Simulation summary

crystal, symmetry, system, theory, remark, result
Ti₂Ir₁₃Rh, P4₂/mcm, intermediate defect pair, PBEsol, -, density of states within about 0.4 eV of the Fermi level 0.758 states/eV per atom; interaction energy of the pair (negative for attraction) 0.020 eV
InAl₂As₃, P1, "Ga replacing In (Ga_In) (site 2 of 2), sublattice concentration 1/4", WC, -, calculated widest gap near the Fermi level 1.023 eV; calculated gap between filled and empty levels 1.023 eV
VMoAs₄, Cm, "(0 1 0) face, film thickness 8.2 Å", PET-OMat-S (machine-learned potential), -, surface energy 1.33 J/m2
AgCu₃Al₁₂, Fmmm, "Fe replacing Cu (Fe_Cu) (next to 4 Ag and 8 Al), sublattice concentration 1/6", PBEsol, -, density of states within about 0.4 eV of the Fermi level 0.348 states/eV per atom
Pt₄Cu₂Al₉, P1̄, "Li replacing Cu (Li_Cu), sublattice concentration 1/4", r2SCAN+rVV10, -, density of states within about 0.4 eV of the Fermi level 0.211 states/eV per atom
TaZnAl₂, P4/mmm, "neutral Ta-on-Zn antisite defect (Ta_Zn), 32-atom cell, μ_i = μ_i(pure element)", BEEF-vdW, -, formation energy -0.07 eV
BeAg₂GeSe₄, I4̄, "P replacing Se (P_Se), sublattice concentration 1/16", r2SCAN, -, lattice constant a 5.911 Å; lattice constant c 10.42 Å; mean distance from the doped site to its 4 nearest neighbours 2.311 Å; change in volume per atom -1.081 %
CoPd₂Ni, R3m, -, PET-OMat-S (machine-learned potential), -, volume 13.3 Å³/atom
Al7As5Sb2, I-4m2, "neutral O interstitial, 28-atom cell, from the pure elements", PBEsol+D3, doubtful: it includes the strain energy of another functional's geometry, formation energy -2.24 eV
CrPd₂Au, P4/mmm, "W replacing Cr (W_Cr), sublattice concentration 1/8", r2SCAN, -, substitution energy 0.65 eV
Be₂Zn₂Te₃S, Cm, -, PET-MAD-S 1.6 (machine-learned potential), -, volume 23.3 Å³/atom
Si₂GeN₄, P2₁/m, "neutral vacancy on the Si sublattice (V_Si) (site 2 of 2), 28-atom cell, μ_i = μ_i(pure element)", PET-OMat-S (machine-learned potential), -, formation energy 11.26 eV
NbPd₇, I4/mmm, "(1 0 0) face, film thickness 5.9 Å", PBEsol, -, surface energy 2.14 J/m2
TiHf₂TaSe₈, P2/m, "Bi replacing Hf (Bi_Hf) (site 1 of 2), sublattice concentration 1/4", r2SCAN+D3(BJ), -, substitution energy 4.79 eV
GeS (germanium monosulfide), -, "Al replacing Ge (Al_Ge) in a sheet, sublattice concentration 1/16", r2SCAN, doubtful, electron affinity 4.06 eV
LiScAuAl, F4̄3m, -, LDA, -, electron effective mass 0.82 m_e